* CuLaC2O6 (space group R-3, no. 148): GGA-PBEsol (remark: doubtful) average electron effective mass 1.76 m0
* PtCuAl3 (space group I4mm, no. 107), at the lattice parameters of NiCuAl3: GGA-PBE computed electronic band gap 0.00 eV
* Mn2OSe (space group P-4m2), -2% biaxial strain in the (001) plane: rVV10+U largest atomic spin magnetic moment 4.281 Bohr magnetons
* Sn3Se2Te (space group P-3m1, no. 164): SevenNet-0 (machine-learned potential) minimum optical phonon frequency ω_min at the Γ point (imaginary modes negative) -43.84 cm⁻¹